First-principles data

According to r²SCAN+rVV10, BrCaCl (Pmn2₁) has an energy of formation of -2.54 eV per atom.

According to r²SCAN+rVV10, BaAuTeF (Cmme) has an energy of formation of -2.13 eV per atom.

According to r²SCAN+rVV10, RbIn4Br5 (R-3m) has an energy of formation of -0.92 eV per atom.

According to GGA-PBEsol, GeS₂SbY₂ (P-4m2) has an energy of formation of -1.49 eV per atom.

According to r²SCAN+rVV10, Cl₆OSW (C2) has an energy of formation of -1.03 eV per atom.

According to GGA-PBEsol, Be₂NiPd (P4/mmm) has an energy of formation of -0.54 eV per atom.

According to r²SCAN+rVV10, Sr2Pb3In6Te5 (P4/mmm) has an energy of formation of -0.63 eV per atom.

According to HSE, O₈SiZn₆ (P-42m) has an energy of formation of -1.80 eV per atom.

According to r²SCAN, Ni₂P₃S (P-1) has an energy of formation of -0.41 eV per atom.

At the r²SCAN+rVV10 level, Ag₂RbS₄V (I-42m) shows an energy of formation of -0.77 eV per atom.

According to r²SCAN+rVV10, Ag2PtBr6 (P-31m) has an energy of formation of -0.35 eV per atom. When Ag2PtBr6 (phase not stated) is measured, the formation enthalpy is -398 kJ/mol (single crystal, 298 K).

At the r²SCAN level, Ca₂HgSr (Cmcm) shows an energy of formation of -0.33 eV per atom.

According to r²SCAN+rVV10, Eu₂F₆Sn (I4/mmm) has an energy of formation of -3.53 eV per atom.

According to r²SCAN, BiLi₇O₆ (R3m) has an energy of formation of -1.81 eV per atom.

According to r²SCAN+rVV10, CsNa2AsS4 (I-42m) has an energy of formation of -0.97 eV per atom.

According to HSE, AlAsSi₃ (Cc) has an energy of formation of -0.04 eV per atom.

According to r²SCAN+rVV10, BiBr₆Cs₂In (R-3) has an energy of formation of -1.34 eV per atom.

According to r²SCAN, RbNa(IO3)2 (R3) has an energy of formation of -0.96 eV per atom.

According to r²SCAN, LuTaW₄ (F-43m) has an energy of formation of 0.03 eV per atom.

At the r²SCAN+rVV10 level, LiFeSe2 (I-42d) shows an energy of formation of -0.76 eV per atom.

According to r²SCAN, BeCl₄Li₂ (I-42m) has an energy of formation of -1.90 eV per atom. In experiments on BeCl4Li2 (phase not stated), the formation enthalpy is -1320 kJ/mol (298 K).

According to r²SCAN+rVV10, CsGaH₆Sr (F-43m) has an energy of formation of -0.17 eV per atom.

At the r²SCAN+rVV10 level, ordered HfSn₀.₅Ge₀.₅Te (P-4m2) shows an energy of formation of -0.70 eV per atom.

At the r²SCAN level, PtAlO2 (R-3m) shows an energy of formation of -2.20 eV per atom.

According to r²SCAN, CuKSi₂ (Ama2) has an energy of formation of -0.03 eV per atom.

At the r²SCAN level, AuSiY (P-6m2) shows an energy of formation of -0.91 eV per atom.

At the HSE level, CaGaAlO4 (P1) shows an energy of formation of -2.71 eV per atom.

At the r²SCAN level, AlC₂NSc₂W₂ (P6₃/mmc) shows an energy of formation of -0.82 eV per atom.

At the r²SCAN level, K2(NO3)I (R32) shows an energy of formation of -1.21 eV per atom.

According to r²SCAN+rVV10, BaHfN₂ (P4/nmm) has an energy of formation of -1.64 eV per atom.

At the r²SCAN+rVV10 level, AlReTh (Imm2) shows an energy of formation of -0.29 eV per atom.

According to r²SCAN, Al₃Mg₃Si₂Zn (P-62m) has an energy of formation of -0.07 eV per atom.